According to r²SCAN with HSE06 band edges, La(Sr) in monoclinic Sr2GeO4 (P2_1/c, No. 14) (4e site at (0.02, 0.0, 0.3), most favorable growth conditions for the defect) has a defect formation energy at the valence band maximum (q = +1) of -3.30 eV and a defect formation energy at the valence band maximum (q = -1) of 6.00 eV.

At the r²SCAN with HSE06 band edges level, H(i) in monoclinic Zn3Mo2O9 (P2_1/m, No. 11) shows a ZPL (h⁺ capture at q = 0) of 3.38 eV, a lattice reorganization energy λ (h⁺ capture, initial q = 0) of 1.11 eV, an average vibrational quantum for hole capture by a center of charge 0 of 81 meV, a lower bound on the Huang–Rhys factor S for hole capture in charge state 0 of 13.7, a classical activation barrier to radiationless hole capture at a centre of charge 0 of 1.16 eV and a vertical emission energy for radiative hole capture by the 0 state of 2.27 eV.

According to r²SCAN+rVV10 with HSE06 band edges, In on As's site in wurtzite InAs (P63mc) has an unpaired-spin count for q = +1 of 1 and an unpaired-spin count for q = 0 of 2.

At the r²SCAN+rVV10 level, the (001) surface of AgCuIn2Se4 (I-4) (ending in half a plane of CuIn over 2 Se, from the bulk band edges) shows an ionization potential of 4.63 eV.

At the r²SCAN+rVV10 level, trigonal ZnInSbF6 (P3, No. 143) shows a layer exfoliation energy of 14.2 meV/Å², an exfoliation energy per atom of 45 meV/atom, an exfoliation energy without layer relaxation of 26.4 meV/Å² and an electrostatic potential step across the monolayer of 1.24 eV.

At the r2SCAN level, the (111) surface of Mn2Fe21B6 (Fm-3m) (ending in 3 Fe over 3 Fe and 3 B) shows a surface relaxation Δz of the outer Fe atoms (relative to the slab center, outward positive) of -0.09 Å.

At the r²SCAN+rVV10 level, triclinic C4H12CaO10 (001) (P-1, No. 2) (top layer O, then H, from the bulk band edges) shows an EA of 2.17 eV.

At the r2SCAN level, a configurationally random alloy of Cd0.25Mg0.75SiAs2 (I-42d, No. 122) shows a mean Cd–As NN distance of 2.65 Å and a mean Mg–As NN distance of 2.62 Å.

According to r²SCAN with HSE06 band edges, N(Ge) in orthorhombic Ge2ON2 (Cmc2_1, No. 36) has a (+1/0) level relative to the valence band maximum of 2.32 eV, a (+1/0) level's depth below the conduction band minimum of 2.11 eV, a (0/-1) level relative to the valence band maximum of 2.43 eV, a (0/-1) level's depth below the conduction band minimum of 2.00 eV, a (-1/-2) level relative to the valence band maximum of 3.80 eV and a (-1/-2) level's depth below the conduction band minimum of 0.63 eV.

According to r²SCAN+rVV10 with HSE06 band edges, Tm(Na) in monoclinic Na3Tm2InSe6 (C2/m, No. 12) (4g site at (0, 0.33, 0), under growth conditions most favorable to the defect) (remark: further charges may be stable) has a formation energy with the Fermi level at midgap of 0.15 eV.

According to r²SCAN with HSE06 band edges, interstitial O in akimotoite (MgSiO3) (R-3) (remark: further charges may be stable) has a FWHM at 300 K of the luminescence from hole capture by a centre of charge -2 of 0.88 eV.

According to r2SCAN, V(Al)⁰ in tetragonal Mn2FeAl3 (P4/mmm, No. 123) (2h site at (0.5, 0.5, 0.17), Al-rich conditions) (remark: ends as Fe on Al's site beside a vacancy of Fe) has an energy of formation of 1.85 eV.

At the r2SCAN level, orthorhombic BaRhIn2 (010) (Cmcm, No. 63) (top layer Ba, then 2 In) shows a mean tensile surface stress (τ_11 + τ_22)/2 of 0.8 N/m.

According to r²SCAN with HSE06 band edges, Ge on Zn's site in chalcopyrite ZnGeAs2 (I-42d) has a FWHM at 300 K of the luminescence from hole capture by a centre of charge +1 of 0.24 eV.

According to r²SCAN+rVV10, rhombohedral C (R-3m, No. 166) has a layer exfoliation energy of 22.3 meV/Å², an exfoliation energy per atom of 58 meV/atom, a monolayer WF of 4.26 eV, a layer height h from lowest to highest nucleus of 0 Å and a layer strain upon isolation from the bulk of 0.0 %.

At the r2SCAN level, the N(O)–Ca(Y) center in C-type Y2O3 shows a metastable (+4/+3) level relative to the valence band maximum of -0.57 eV, a metastable (+1/0) level relative to the valence band maximum of 1.53 eV and a metastable (0/-1) level relative to the valence band maximum of 1.09 eV.

According to HSE06, monoclinic MnPdO4 (C2/m, No. 12) has a calculated monolayer band gap of 3.31 eV.

According to r2SCAN, tetragonal Ir4Ge5 (104) (P-4c2, No. 116) (top layer Ge, then Ge and Ge, from the bulk band edges) has an EA of 4.38 eV.

At the r²SCAN+rVV10 with HSE06 band edges level, V(Ba) in tetragonal BaS3 (P-42_1m, No. 113) (remark: further charges may be stable) shows an unpaired-spin count for q = 0 of 2, an unpaired-spin count for q = -1 of 1 and an unpaired-spin count for q = -2 of 0.00.

According to HSE06, monoclinic Ag3MgF6 (001) (P2_1/c, No. 14) (top layer Ag, then F, from the bulk band edges) has an EA of 5.57 eV.

According to HSE06, the Be(B)–Be(B) center in c-BN (remark: a level of Be_B–Be_B(0) may be missing; another spin is within 0.1 eV) has a spin magnetic moment in the 0 charge state of 0 Bohr magnetons.

At the r²SCAN with HSE06 band edges level, S on O's site in B-Ta2O5 (C2/c) (site 8f at 0.11 0.45 0.97) (remark: further charges may be stable) shows a (+4/0) level relative to the valence band maximum of 2.44 eV and a (+4/0) level's depth below the conduction band minimum of 2.26 eV.

At the r²SCAN+U level, tetragonal CoF2 (100) (P4_2/mnm, No. 136) (top layer F, then Co) shows a surface energy γ of 0.77 J m-2.

At the r2SCAN level, tetragonal Ta3Pd2 (101) (I4/mmm, No. 139) (top layer half a plane of Ta, then Pd, Ta and Ta) shows a mean tensile surface stress (τ_11 + τ_22)/2 of 2.5 N/m.